Computed values

With PBEsol, we obtain for Cl2HgPb2Se2 (space group #12) (on the lattice of Pb2HgS2Cl2) a computed VBM–CBM gap of 1.56 eV.
Calculations on As2Ga2InP (space group #156) (+1.5% biaxial strain in the (0001) plane) with r²SCAN yield an atomic volume of 24.3 A^3/atom.
With r²SCAN+rVV10, we obtain for Kr (space group #229) (at 1 GPa) an atomic volume of 38.3 A^3/atom.
With HSE06, we obtain for Au2Cu3NiSn2 (space group #38) a formation energy of -0.05 eV/atom.
Calculations on Au7Ir (space group #225) with SevenNet-l3i5 (machine-learned potential) yield a bulk modulus K of 167 GPa.
With r²SCAN+D3(BJ), we obtain for C10H2I2O2S2 (space group #15) a directional harmonic mean hole mass ⟨1/mh*⟩⁻¹ of 1.743 m_e.
With OFR2, we obtain for Mg2AgAu3Zn10 (space group Cm) a computed VBM–CBM gap of 0.00 eV.
Calculations on La2Sn3Zn5 (space group #115) (on the lattice of La2Zn5Ga3) with SOGGA yield a computed VBM–CBM gap of 0.00 eV.
With PBEsol, we obtain for F6GeK2 (space group #164) (+2.4% biaxial strain in the (0001) plane) a lowest zone-center optical phonon frequency (negative if imaginary) of 53.26 1/cm, a mean clamped-ion dielectric constant of 2.072, a static refractive index n(0) averaged over directions of 1.440 and a birefringence Δn (ne − no) of -0.015. In experiments on unstrained F6GeK2 (P-3m1), the refractive index is 1.383 (at 589 nm, middle principal value).
With r²SCAN, we obtain for wolframite-type MoNiO4 (space group #13) a lattice parameter along the a axis of 4.572 Å, a b lattice parameter of 5.668 Å, a c of 4.865 Å, a volumetric mass density of 5.760 g/cm^3, a nearest-neighbor distance averaged over all atoms of 1.864 Å and a conventional unit-cell parameter β of 90.84 degrees.
Calculations on Ba2SeH2 (space group I4/mmm) (-1.6% uniaxial strain along [100]) with r²SCAN yield a computed VBM–CBM gap of 2.40 eV.
Calculations on C2HfZr (space group #156) with WC (remark: doubtful: it includes the strain energy of another functional's geometry) yield a ΔE vs. P63/mmc order of 8.195 meV atom⁻¹.